Simulation summary

* O vacancy decorated with 2 H atoms near the amorphous HfO2/amorphous In2O3 interface, 2.0 Å into the a-HfO2 from interface 1: HSE (remark: one site in one model; shallow levels aren't counted; the passivant doesn't stay bonded at the defect) stable charge across the gap of amorphous In2O3 4 e